1. AuCu₂In₄, slab cut parallel to the (100) plane, ≈11-Å-thick layer with the outermost In substituted by Cd, indices in the ordered crystal's lattice basis: optB88-vdW electron work function 4.25 eV
2. BaPdAg₂Ga₄ (R3̄m, rhombohedral), (101̄0) slab, slab thickness = 5.1 Å: HSE06 hybrid DFT electron work function 3.61 eV